{"formula": "a-InGaZnO (In:Ga:Zn = 2:1:2)", "case": "O atom (bonded to 2 In, 1 Ga and 1 Zn; 3.06 Å from the defect) at an O vacancy with one H 2.2 Å away (charge -1; as H on metal; the missing O was bonded to 3 In and 1 Ga; the metals nearest to the vacant site are Ga at 1.6 Å, In at 2.2 Å, In at 2.5 Å, In at 2.5 Å and Ga at 3.4 Å)", "xc": "r²SCAN", "remark": "such values missed their lab check; a learned potential made the glass; it may ionize in a larger cell; metals trap two of the electrons, and in HSE06 such forms are almost never as stable as charge +1", "¹⁷O quadrupole coupling C_Q (eQV_zz/h) [MHz]": 2.81, "asymmetry η_Q of the quadrupole coupling tensor": 0.17}
{"formula": "outward phosphorus transport at the (111)-oriented platinum surface", "case": "absorbed P (up to 2.15 Å deep) to adsorbed, each in its lowest-energy site, 2.1 atoms/nm²", "xc": "BEEF-vdW + harmonic transition-state theory on rescaled rev-vdW-DF2 geometries and vibrations", "remark": "not checked against measurements; the highest saddle may be that of a move along the surface", "log₁₀(k/s⁻¹) at 200 °C": 6.9, "log₁₀(k/s⁻¹) at 300 °C": 7.9, "log₁₀(k/s⁻¹) at 400 °C": 8.7}
{"formula": "cubic NiAl", "sg": "#221", "case": "atomic chlorine adsorbed on the (110) surface, bulk-terminated stepped (5 4 -1) surface with steps along [1-11] and 10.5 Å wide terraces, Cl adsorbed at the terrace centre at one atom per 9.9 Å of step, bonded to 1 Al and 2 Ni of the terrace", "xc": "PBEsol", "remark": "converged only to about 0.04 eV", "ΔWF from the clean surface, lower of its 2 distinct values [eV]": -0.07, "ΔWF from the clean surface, higher of its 2 distinct values [eV]": -0.04}
{"formula": "aminated monoclinic HfO2(001) with surface densities of 3.8 bridging NH2/nm² and 3.8 bridging OH/nm²", "case": "band of the antisymmetric deformation of CH3 bonded to Si (6 modes per cell) at the reacting site after the step N-H* + SiMe3(NMe2) → N-SiMe3* + HNMe2, computational cell 1.1 nm² in area", "xc": "rev-vdW-DF2", "remark": "not checked against measurements; the product may have lower forms", "integrated IR absorption intensity per cell, polarised along the surface normal [km/mol]": 5.5}
{"formula": "cubic ZrN", "sg": "#225", "case": "random substitution of zirconium by copper, mean over directions with stationary atoms, defect-to-lattice-site ratio 2.9:100, or 6% of the zirconium positions", "xc": "r2SCAN + Kubo-Greenwood on PBEsol geometries", "ρ_res [uOhm cm]": 15.3, "ρ_res/c (c = defect concentration) [μΩ cm per % of sites]": 5.3}
{"formula": "diamond (C)", "case": "Al-N pair (AlC–NC), charge -1, spin 1/2, about Cs symmetry, nucleus: N with 2 C at 1.41 Å and 1 Al at 1.71 Å, part of the defect, 1.99 Å from the atom with the most spin", "xc": "PBEsol on HSE06 geometries", "isotropic hyperfine parameter A_iso of ¹⁴N [MHz]": 102, "¹⁴N anisotropic hyperfine constant b (A∥ = a + 2b) [MHz]": 10.4, "¹⁴N NQCC [MHz]": 4.18, "net spin within the atom's Voronoi cell [electrons]": 0.199}
{"formula": "hexagonal SiC", "sg": "#186", "case": "(10-10) cleavage, 6H polytype, a cut that shares one atomic plane's atoms between the two sides, with Si and C outermost on both sides", "xc": "r²SCAN", "remark": "this cut was chosen for its relaxed work, and a flat one may break fewer bonds", "decohesion stress at 1.05 Å opening without atomic relaxation [GPa]": 46.0, "decohesion stress at 1.4 Å opening without atomic relaxation [GPa]": 29.6, "decohesion stress at 1.9 Å opening without atomic relaxation [GPa]": 11.5, "decohesion stress at 2.6 Å opening without atomic relaxation [GPa]": 2.14, "decohesion stress at 3.6 Å opening without atomic relaxation [GPa]": 0.37}
{"formula": "cubic RuTi", "sg": "#221", "case": "Li diffusion via vacancies, at a Ti lattice site with a paired Ti vacancy, rich limits bounded by the pure elements or by spontaneously forming vacancies, no competing compounds included", "xc": "PBEsol on r2SCAN geometries", "remark": "the same calculation in r2SCAN missed its lab check; may not be converged with the cell's size; an upper bound; diffusion in real samples may be far faster", "Ru-rich activation energy for diffusion via equilibrium vacancies [eV]": 5.37, "Ti-rich activation energy for diffusion via equilibrium vacancies [eV]": 6.88}
{"formula": "hexagonal Ti", "sg": "#194", "case": "free-standing (10-10) slab, 1.27 nm thick,, 10-atomic-layer slab, Ti-terminated on both sides with an unrelaxed first interlayer spacing of 0.85 Å", "xc": "RPBE on rescaled r2SCAN geometries", "remark": "this method missed its lab check on elements' work functions", "work function Φ [eV]": 3.75}
{"formula": "CoCl2(10-14) with one added CoCl2 unit", "case": "reaction Co* + 2 Cl* + PEt3(g) → CoCl2(PEt3)(g) at the added Co atom (originally bonded to 4 Cl), periodic surface cell, 1.49 nm² in area", "xc": "HSE06-D3(BJ)//r2SCAN+rVV10", "remark": "not checked against measurements; another spin state is close in energy", "overall reaction energy per removed atom [eV]": -0.15}
{"formula": "ruthenium(0001) carrying a quarter monolayer of oxygen in hcp hollows, (2×2)", "case": "band of the bend of CH bonded to two C and Pt (mixed with the C-C stretch of CH bonded to two C and Pt; the highest in wavenumber of 7 such; one mode per cell) at the reacting site after the step Pt(MeCp)Me3 → Pt(MeCp)Me2* + Me*, computational cell 1.0 nm² in area", "xc": "rev-vdW-DF2", "remark": "such values missed their lab check in r2SCAN+rVV10; the product may have lower forms", "wave number (harmonic) [cm-1]": 1373}
{"formula": "baddeleyite (ZrO2)", "case": "N-Y pair (NO–YZr), most favourable atomic arrangement for each defect charge", "xc": "HSE06", "remark": "the supercell may bias an open shell's anisotropy; not checked against measurements", "gradient of formation energy against tensile biaxial strain, (001) plane, charge +1, p-type limit (E_F at VBM) [meV/%]": -161, "slope of defect formation energy vs. tensile strain, uniaxial stress along [100], charge +1, Fermi level at the valence band edge [meV/%]": -72}
{"formula": "a-InGaZnO (In:Ga:Zn = 3:2:1)", "case": "O atom (bonded to 3 In and 1 Zn; 3.55 Å from the defect) at an O vacancy (charge 0; the missing O was bonded to 3 In; nearest metals In at 1.7 Å, In at 2.0 Å, In at 2.3 Å, Ga at 3.0 Å and Ga at 3.5 Å)", "xc": "r²SCAN", "remark": "not checked against measurements; a learned potential made the glass; with the core hole its sign may differ", "initial-state O 1s core-level shift (CLS) from the mean O binding energy in the defect-free film [eV]": 0.35, "initial-state ΔBE(O 1s) vs. the same atom without the defect [eV]": -0.23}
{"formula": "Li atom occupying an Ti site in amorphous Ti42Si8N50", "case": "average over sites", "xc": "PBEsol on r2SCAN geometries", "remark": "not checked against measurements; a learned potential made the glass; sites were chosen for an easy hop of the host's atom", "jump barrier into an adjacent titanium vacancy [eV]": 0.21}
{"formula": "the reaction SiH3CH3* → CH3* + SiH3* on Si-terminated NbSi2(10-12) precovered with 9.1 Cl per nm²", "case": "1.53 nm² cell", "xc": "harmonic transition-state theory on optB88-vdW//rev-vdW-DF2", "remark": "the same calculation in rev-vdW-DF2 missed its lab check on clean surfaces' barriers; the surface itself rearranges; an adsorbed state may be short-lived; the layer has a lower arrangement that the search missed; the layer rearranges into a lower form than its reference; the search may have missed a lower arrangement of the layer; may include a further rebuilding of the surface; only an estimate, as no saddle converged", "log₁₀ of the forward rate constant k_f (s⁻¹) at 200 °C": -7.7, "log₁₀ of the forward rate constant k_f (s⁻¹) at 300 °C": -4.7, "log₁₀ of the forward rate constant k_f (s⁻¹) at 400 °C": -2.6}
{"formula": "α-AlF3(01-12) at the pentacoordinated surface site", "case": "reaction Al(SCH3)2* + F* + CH3SH(g) → Al(SCH3)3* + HF(g) at a top Al atom (originally bonded to 5 F), periodic surface cell, 1.92 nm² in area", "xc": "HSE06-D3(BJ)//r2SCAN+rVV10", "remark": "not checked against measurements; a state may be metastable", "reaction energy of ligand uptake [eV]": 1.85}
{"formula": "interstitial H defect in the near-interface region of an amorphous SiO2/monolayer MoS2 stack", "case": "at a depth of 0.4 Å inside the single-layer MoS2 measured from interface 1, with 1 O bond(s) in the +1 charge state and 1 S bond(s) in the -1 charge state", "xc": "HSE06+D3(BJ)", "remark": "one site in one model; its depth differs with its charge; this method missed its lab check", "U_eff = E(q+1) + E(q−1) − 2E(q) at q = 0 [eV]": 0.23}
{"formula": "Al-doped rocksalt ZnO with Al on 4.17% of cation sites and charge-compensating cation vacancies on 2.08%", "case": "unstressed, disorder represented by a single Zn45Al2O48 quasirandom cell", "xc": "r2SCAN+rVV10", "remark": "the same calculation in HSE06 missed its lab check", "calculated electronic band gap (counting any defect levels) [eV]": 1.65}
{"formula": "vacant N site with H introduced at the defect near the boundary between Si3N4 and (001)-oriented Si", "case": "0.3 Å into the a-Si3N4 from interface 1", "xc": "r²SCAN", "remark": "one site in one model; the defect moves or rebonds away from this site; the passivant doesn't stay bonded at the defect; includes a wider rearrangement of the stack; not checked against measurements", "energy required to remove H as a free atom with E_F at the top of the Si valence band [eV]": 2.13, "binding energy relative to an isolated H atom with the Fermi level at Si midgap (positive = bound) [eV]": 1.75}
{"formula": "rocksalt-structured ZnO with 8.33% of its cation sites taken by Na and 8.33% by Al", "case": "unstressed, disorder represented by a single Zn40Na4Al4O48 quasirandom cell", "xc": "r2SCAN+rVV10", "remark": "this method missed its lab check", "energy difference from the wurtzite phase, E − E_wurtzite [meV per formula unit]": 59.1}
{"formula": "parallel bilayer of H-WTe2 on GaS with its upper layer shifted 5/12 of the cell's long diagonal from AbbA AbA stacking", "case": "sites lettered from the bottom, anions in capitals, strained to a common lattice, AbbA BcB is at 1/3", "xc": "r2SCAN+rVV10", "remark": "not checked against measurements", "energy relative to AbbA BcB stacking [meV per unit cell]": 5.76, "interlayer distance between facing atomic planes [Å]": 3.501, "electrostatic potential step Δφ across the slab (vacuum above minus below) [mV]": -32.6}
{"formula": "cubic ordered ZnSe0.25S0.75", "sg": "#215", "case": "I at the Se position (ISe), chemically ordered alloy", "xc": "HSE06", "remark": "this method missed its lab check", "highest stable charge state [e]": 1, "lowest stable defect charge state [e]": 0.00}
{"formula": "corundum (Al2O3)", "case": "Hf-H pair (Hf_Al–H_i), charge +1, spin 1/2, about C1 symmetry, nucleus: O with 4 Al at 1.88 to 2.00 Å and 1 H at 2.03 Å, 2.03 Å from the atom with the most spin, mean of 2 alike", "xc": "HSE06", "remark": "this charge is never the stable one", "¹⁷O principal hyperfine coupling constant (smallest in magnitude) [MHz]": -15.2, "¹⁷O principal hyperfine coupling constant (middle by magnitude) [MHz]": -15.2, "largest-magnitude principal value of the ¹⁷O hyperfine tensor [MHz]": -41.7, "core contribution to the ¹⁷O Fermi contact term [MHz]": 6.73}
{"formula": "Br-exchanged β-Si3N4(10-10) (initially 4.5 NH2 and 4.5 NH per nm², 4.5 NH2 per nm² replaced by Br)", "case": "periodic surface cell, 1.32 nm² in area", "xc": "r2SCAN+rVV10", "mean net atomic charge (Bader) before modification, surface Si that gains 1 added Br neighbors [e]": 3.21, "mean atoms-in-molecules (AIM) Bader charge after the modification for surface Si having 1 added Br in its coordination shell [e]": 3.10, "⟨d(Si–N)⟩ of the intact back bonds before modification for surface Si bonded to 1 of the added Br atoms [Å]": 1.733, "average backbond length to N after the modification for surface Si bound to 1 of the added Br (intact backbonds only) [Å]": 1.722}